Calculated properties

Sn2ZrHfO8 (I-4) by revPBE (remark: doubtful: it includes the strain energy of another functional's geometry) -> mixing energy relative to Hf3ZrO8 and ZrSn3O8 in the I-42m structure -12.00 meV/atom